First-principles data

r2SCAN+rVV10 run on CH3/Si(111) (1 ML, atop), surface Si atom (bonded to 3 Si, and to F of the adsorbate; 2.0 Å below the adsorbate-free surface's top heavy atom) beside reacted XeF2 (split into Xe (with no bond to the surface), CH3F (with CH3 from the slab, with no bond to the surface) and F (on Si)), at a coverage of 0.87/nm² (remark: other products may be lower) finished: r(Si-Si) = 2.35 Å, d(Si–F_ads) = 1.64 Å
r2SCAN+rVV10 run on clean p(2×2)-reconstructed Si0.5Ge0.5(100) surface with asymmetric dimers, surface Si atom (bonded to Si and 2 Ge, and to N of the adsorbate; 0.4 Å below the adsorbate-free surface's top heavy atom) beside reacted trisilylamine (split into SiH3 (on Ge) and H6NSi2 (on Si)), at a coverage of 0.82/nm² (remark: one random arrangement of the alloy; other products may be lower) finished: r(Si-Si) = 2.36 Å, minimum bond distance r_min(Si–Ge) = 2.42 Å, longest Si–Ge bond length = 2.47 Å, d(Si–N_ads) = 1.75 Å